Calculated properties

Crystal, Space group, System, Functional, Remark, Result, experiment
ordered TaPTe0.25Se0.75, C2, -, SG4, -, calculated E_gap 0.00 eV, -
Ag2LaInSi, I4mm, -, DFT-r2SCAN, -, density 7.468 g/cm³; average nearest-neighbour interatomic distance 2.751 Å; lattice parameter a 4.417 Å; c lattice constant 11.34 Å; average of the 8 shortest interatomic distances from the Ag site 2.907 Å, -
Ti3AlC, Pm-3m, +2.4% biaxial strain in the (001) plane, DFT-r2SCAN, -, mean atomic volume 15.0 A^3/atom, -
Cd3S2Se, Immm, P = 1 GPa, DFT-PBEsol, without LO-TO splitting, maximum zone-center phonon frequency (no LO-TO splitting) 242 cm^-1, -
BeSnPAs, I2_12_12_1, -, DFT-r2SCAN, without LO-TO splitting, maximum zone-center phonon frequency (no LO-TO splitting) 542 cm^-1, -
VZn2Ga, P4/mmm, -, DFT (LDA), -, mean atomic volume 13.1 A^3/atom, -
BaRuAs, P4/nmm, -, WC, doubtful: it relaxed to a cell whose proportions differ from the given one's by over 8%, mean atomic volume 26.5 A^3/atom, -
Y2S2Se, Immm, -, DFT-r2SCAN, without LO-TO splitting, maximum zone-center phonon frequency (no LO-TO splitting) 309 cm^-1, -
ordered Ga0.2Al0.8P, I-4m2, -, mBJ, -, calculated lowest direct band-gap energy E_dir 2.495 eV, -
ordered AlSb0.25P0.75, P2_1, in the Al4SbAs3 lattice, DFT-PBEsol, without LO-TO splitting, maximum zone-center phonon frequency (no LO-TO splitting) 390 cm^-1, -
CsAcTeSe, R3m, -1% uniaxial strain along [11-20], DFT-PBEsol, without LO-TO splitting, maximum zone-center phonon frequency (no LO-TO splitting) 131 cm^-1, -
barium bismuth oxyborate (BaBiBO4), C2/m, -, r²SCAN+D3(BJ)-ATM, without LO-TO splitting, maximum zone-center phonon frequency (no LO-TO splitting) 1293 cm^-1, -
SrPbSO6, P312, in the CaPbSO6 lattice, DFT-PBEsol, -, lowest optical-branch frequency at the BZ center (negative for an imaginary mode) -48.97 cm^-1; average ε∞ 4.343; static refractive index n(0) averaged over directions 2.084; birefringence (ne − no) -0.396, -
CsCd4P2As, P4/mmm, -, PBEsol+D3(BJ), -, lowest optical-branch frequency at the BZ center (negative for an imaginary mode) 45.46 cm^-1, -
Cs3Sc2AlSb3H3, R3, -, MS1, -, mean atomic volume 33.2 A^3/atom, -
NbRuIrCo, Pmmm, biaxially strained by +0.8% in the (001) plane, MACE-MPA-0 (machine-learned potential), -, mean atomic volume 14.2 A^3/atom, -
W2TiSiC4, P3m1, "+2% (0001) biaxial strain, out-of-plane dimension fixed", DFT-PBEsol, -, lowest optical-branch frequency at the BZ center (negative for an imaginary mode) 66.91 cm^-1, -
beta-niobium subcarbide, -, -, DFT-PBEsol, -, ΔEf -0.56 eV per atom, "Nb2C (phase not stated): formation enthalpy -45.4 kcal/mol, or -0.656 eV/atom (298 K)"
Nb2PtAl3, Cmmm, biaxially strained by +2% in the (001) plane, DFT-PBEsol, -, lowest optical-branch frequency at the BZ center (negative for an imaginary mode) 62.74 cm^-1, -
ZrGaSe, P4/nmm, -, r²SCAN+rVV10, -, DOS within ~0.2 eV of EF 0.470 states/eV per atom, -
Ag3SbO4, P-43n, -, PET-OMat-S (machine-learned potential), without LO-TO splitting, maximum zone-center phonon frequency (no LO-TO splitting) 637 cm^-1, -
Mo3S2Se3Te, Cm, -, r²SCAN+D3(BJ), -, mean atomic volume 20.4 A^3/atom, -
Ga2Al2N3As, Cm, -, BLYP, -, DOS within ~0.2 eV of EF 0.079 states/eV per atom, -
LiMgPtSn, F-43m, -, PET-OMAD-S (machine-learned potential), -, ΔEf -0.68 eV per atom, -
IrCoCuAl, F-43m, -, SOGGA11, -, lowest optical-branch frequency at the BZ center (negative for an imaginary mode) 151.2 cm^-1, -
Mg4IrAuIn2, P-6m2, -, DFT-PBEsol, without LO-TO splitting, maximum zone-center phonon frequency (no LO-TO splitting) 298 cm^-1, -
La3LuO6, P3m1, -, DFT-HSE06, -, mean atomic volume 15.5 A^3/atom, -
P2Se, P2_1/m, biaxially strained by -1.5% in the (001) plane, rVV10, without LO-TO splitting, maximum zone-center phonon frequency (no LO-TO splitting) 442 cm^-1, -
W2MoS6, Cm, biaxially strained by +2.4% in the (001) plane, DFT-r2SCAN, -, calculated E_gap 1.04 eV, -
ScCuS2, P3m1, -, HISS+SOC, without LO-TO splitting, maximum zone-center phonon frequency (no LO-TO splitting) 381 cm^-1, -
Ca2ScRuO6, Fm-3m, -, PBEsol+DMFT, not the ground state, largest local d moment surviving at long times in the paramagnet 2.287 μB; maximum instantaneous local moment of a d shell 2.612 μB, -
MgLa2TiO6, C2/m, "+2.4% strain along the [001] axis, no transverse cell relaxation", HSE06+BSE, doubtful, EB of the lowest-lying direct exciton 0.776 eV; energy of the lowest optically active exciton 4.315 eV; n_BSE(589 nm) 2.282, -